Simulation summary

According to GAM, trigonal PtHf2S2Se4 in P3m1, no. 156 has an average electron effective mass of 0.59 m0.
According to HSE06, trigonal VSrAsO6 in P312, no. 149 has an average electron effective mass of 1.07 m0.